{"formula": "otherwise H-saturated Si(001)(2×1) containing rebonded SB steps", "case": "reaction Sb(CH3)3(g) → Sb(CH3)2* + CH3* (dissociative adsorption) at two neighbouring rebonded atoms at a step's foot (bare Si and bare Si), 4.73 nm² cell", "xc": "r2SCAN+rVV10", "length of the new Sb-Si bond in the product [Å]": 2.59, "length of the new C-Si bond in the product [Å]": 1.89}